Simulation summary

[rev-vdW-DF2] Cl* on Al/Co-terminated CoAl(110) with 3.3 CH3CH(CH2)CH3* per nm², 0.91 nm² cell: minimum bond length from adsorbed-species chlorine to surface cobalt = 2.36 Å, minimum bond length from adsorbed-species chlorine to surface aluminum = 2.40 Å